Formula, System, Theory, Number of surviving Sb vacancies, Number of surviving Te vacancies, "Residual misplaced atom count (interstitial, shifted or anti-site)", Number of replacement atoms (excluding antisites), Final distance of the primary recoil atom from its original lattice site [Å]
Sb2Te3, "Te primary knock-on atom (PKA), tetradymite structure, PKA bonded to 6 Sb, 140-atom supercell at 0 K, r2SCAN+rVV10 lattice constants, recoil direction [0.07 -1 0.93 0.13], 47° off the nearest bond direction, impact parameter 1.9 Å to the Te atom 4.0 Å ahead, single trajectory at a PKA energy of 13.1 eV", r2SCAN molecular dynamics, 0.00, 1, 3, 0.00, 3.4